Simulation summary

Measurements on unstrained MnCo2Sn (Fm-3m) find a saturation moment per atom of 1.24 μB (low temperature compared to Tc, SQUID magnetometry). At the r²SCAN+rVV10 level, MnCo2Sn [Fm-3m] (-1.5% uniaxial strain along [110]) shows a net spin moment of 1.3 μB per atom. At the PBEsol+SOC level, the Fe-Ir-Rh compound FeIr2Rh [#119] (at 4 GPa) shows a net spin moment of 0.7 μB per atom. At the rVV10 level, the Ni-Pt-Al compound NiPtAl2 [#119] (on the lattice of NiCuAl2) shows a net spin moment of 0.0 μB per atom. According to DFT (PBEsol), Mg2VTaN4 (magnesium vanadium tantalum nitride) [#10] has a net spin moment of 0.1 μB per atom. At the TASK level, Mo2AlSb3 [P-4m2] shows a net spin moment of 0.3 μB per atom. At the r2SCAN meta-GGA level, TaCo3 [Pmmn] shows a net spin moment of 0.8 μB per atom. At the HSE06 hybrid DFT level, the Mo-Ru-Ni compound Mo2Ru3Ni [#187] (+4.5% shear strain between [11-20] and [1-100]) shows a net spin moment of 0.2 μB per atom. At the PBEsol+SOC level, GdGa3O6 (gadolinium gallium oxide) [#146] (+2.4% uniaxial strain along [0001]) shows a net spin moment of 0.7 μB per atom.